{"formula": "tetragonal V₂CePbO₈", "sg": "No. 119", "xc": "r2SCAN", "theoretical smallest direct gap [eV]": 0.81, "theoretical band gap with SOC [eV]": 0.64}
{"formula": "Li2CaMnCl8", "sg": "P-1", "xc": "HSE06", "theoretical smallest direct gap [eV]": 1.68}
{"formula": "monoclinic NbPrBa₂O₆", "sg": "No. 14", "xc": "HSE06", "remark": "4f levels left out", "theoretical smallest direct gap [eV]": 4.59}
{"formula": "rhombohedral HfSc₃Rb₃Se₈", "sg": "No. 166", "xc": "HSE06", "theoretical smallest direct gap [eV]": 1.96, "theoretical band gap with SOC [eV]": 1.79, "theoretical SOC-corrected minimum direct gap [eV]": 1.79}